Computed values

formula  space group  case  experimental value  theory  remark  result
TaNbB3  Amm2, no. 38  (1,1) superlattice  -  r2SCAN-L  doubtful: it includes the strain energy of another functional's geometry  E_form -0.73 eV per atom
Mg2Cd2SSe3  Cm, no. 8  -  -  GGA-PBEsol  -  E_form -0.92 eV per atom
MnWP2  P63/mmc  -  -  r²SCAN  -  net magnetization 0.62 μB per atom
LaCuAu2  Cmcm, no. 63  -  -  HISS  -  average DOS within approximately ±0.4 eV of the Fermi level 0.383 states/eV per atom
A15 V3Sn  Pm-3n, no. 223  -  band gap = 0 eV (A15, a metal, no gap)  rVV10  -  calculated bandgap energy 0.00 eV
Pt6SnPb  Fm-3m, no. 225  (1,1) superlattice  -  AM05  -  average DOS within approximately ±0.4 eV of the Fermi level 0.348 states/eV per atom
NbNiGe  Pnma  -  -  MS-PBEl  -  average DOS within approximately ±0.4 eV of the Fermi level 0.599 states/eV per atom
Hf4AgHgN2  P-6m2  1 + 1 superlattice  -  HSE  -  calculated bandgap energy 0.00 eV
Ca2Cu3Ga  R-3m, no. 166  -  -  r2SCAN+SOC  -  average DOS within approximately ±0.4 eV of the Fermi level 0.471 states/eV per atom
YGaCO  P63mc, no. 186  -  -  HSE  -  cell length a 3.463 angstrom; lattice parameter c 10.47 angstrom; density 5.700 g/cc; mean nearest-neighbour (NN) spacing 2.056 angstrom; average bond length from Ga to its 4 closest atoms 2.070 angstrom
CaHgGe  P63/mmc, no. 194  -  -  r²SCAN  -  volume 24.4 Å³/atom
Sc2Se3  -  two-dimensional (2D) nanosheet  -  HSE06+BSE  -  binding energy of the lowest Q = 0 exciton 0.517 eV; first bright exciton energy EX 2.320 eV